Calculated properties

1. H_i near the m-HfO2(001)/a-SiO2 interface, 4.7 Å into the monoclinic HfO2 from interface 1, bonded to 1 O at charge +1, bonded to 3 Hf at charge -1: r2SCAN (remark: one site in one model; the same calculation in HSE06 missed its lab check) transition level above valence band of monoclinic HfO2 (+1/-1) 3.23 eV